| crystal | space group | system | method | theoretical band gap [eV] |
|---|---|---|---|---|
| Ti2HfMoC4 | C2/m | (010) surface, 7.7 Å film | HSE06 | 0.00 |